hydroxylated hexagonal La2O3(0001), with 10.0 OH per nm², C atom (in C7H11HfN; bonded to H, 2 C and Hf; one of 5 alike) of the adsorbed product of the step O-H* + O-Hf(C5H5)(NMe2)2* → (O)2Hf(C5H5)(NMe2)* + HNMe2 (earlier: HfCp(NMe2)3 binds at O-H and loses NMe2 as HNMe2), coverage 0.83 per nm²
functional: r2SCAN on r2SCAN+rVV10 geometries
remark: one of several forms of this termination; the surface is metastable, as it has a lower form; the product may have lower forms; a little less sure, as it converged slowly
net Bader charge of the core-ionized carbon atom, core-hole charge included: -1.26 e
ΔN_Bader of the adsorbate (core-hole state minus ground state, overestimates charge transfer): 0.20

reaction Mo(C6H6)2(g) + 3 SiH2Cl2(g) → MoSi2(s) + 2 C6H6(g) + SiCl2(g) + H2(g) + 4 HCl(g)
functional: rev-vdW-DF2
remark: this method missed its lab check, putting depositions too far uphill
reaction energy without zero-point or thermal corrections: 1.29 eV
Gibbs reaction energy at 200 °C, all gases at 1 bar each: -1.34 eV
Gibbs reaction energy at 300 °C, all gases at 1 bar each: -1.85 eV
Gibbs reaction energy at 400 °C, all gases at 1 bar each: -2.37 eV